A surface Ta atom (bonded to 5 N, and to C of the adsorbate; 0.7 Å below the adsorbate-free surface's top heavy atom) beside reacted SiMe3(NHSiMe3) (split into C3H10NSi (on Ta) and C3H9Si (on Ta)) on TaN(100) (cubic, clean, distorted) (0.65 nm⁻² coverage) was studied in r²SCAN+rVV10 (remark: the thin slab distorts; the surface is metastable, as it has a lower form; other products may be lower), where its shortest bond length Ta-N equals 2.14 Å, its longest bond length Ta-N equals 2.32 Å and its bond length Ta-C (to the adsorbate) equals 2.86 Å.
Within PBEsol ΔSCF on r²SCAN+rVV10 geometries, an F atom (bonded to Si of the surface; accepting an H bond from O) of reacted NF3 (split into N (on Si) and 3 × F (on Si)) on OH/H-terminated Si(100)-(2×1) (one of each per dimer, all OH on the same side of the dimer row) (0.85 nm⁻² coverage) (remark: not checked against measurements; other products may be lower) is found to have a core-level F 1s binding-energy shift (relative to F bonded to N in gaseous NF3) of -5.35 eV.
Within optB88-vdW//rev-vdW-DF2, the reaction ring-C6* → chain-C6* on Si-terminated C54-TiSi2(111) (chain-C6: a chain of bare carbon atoms, ring-C6: a ring of bare carbon atoms) (remark: the same calculation in rev-vdW-DF2 missed its lab check; the surface itself rearranges) is found to have an activation barrier from the adsorbed reactant of 1.11 eV.
NF$_{3}$ adsorbate on non-crystalline Al$_{2}$O$_{3}$ with an areal density of 7.2 OH groups per nm² (non-dissociative adsorption, θ = 0.90 nm⁻²) was studied in r²SCAN+rVV10 (remark: one small patch, and a learned potential made the glass; the surface is metastable, as it has a lower form), where its net Bader charge on the adsorbate equals -0.02 e and its vacuum level shift on adsorption equals -0.15 eV.
gaseous Ru(cyclo[C(CHCH3)CHCHCHCHCH])(chd) (chd: 1,3-cyclohexadiene) was studied in ωB97X-D3(BJ), where its dipole moment equals 1.77 D.
Oxygen incorporated on the nitrogen sublattice in AlN (charge +1, atom: N with 4 Al at 1.87 to 1.91 Å, 3.1 Å from the defect) was studied in r²SCAN, where its Bader charge of N (ground state) equals -2.39 e and its change in the Bader charge of N (from the perfect crystal) equals 0.01 e.
wurtzite GaN with charge-compensating vacancies on 4.17% of cation sites and 4.17% of N sites (unstrained Ga$_{46}$N$_{46}$ supercell) was studied in r²SCAN+rVV10, where its volume per cation site equals 22.87 Å³, its c/a ratio equals 1.630 and its mean internal parameter u equals 0.3822.
Within rev-vdW-DF2 on r²SCAN+rVV10 geometries, the reaction Si-CH3 + H2O → Si-OH + CH4 of one molecule with one Si-CH3 bond in a-SiC:H (42 at.% H, Si$_{40}$C$_{44}$H$_{60}$) (at one 1.88 Å bond picked for a low transition state, with the attacked Si bonded to 2 C and 2 Si, and the leaving C to 3 H and 1 Si at angles of 108°, 109° and 114° to the bond) (remark: the same calculation in r2SCAN+rVV10 missed its lab check on reaction energies; the glass is a bond-switching model) is found to have a reaction energy (from the free gas and the empty glass, with the by-product removed to the gas, negative if favourable) of -1.22 eV.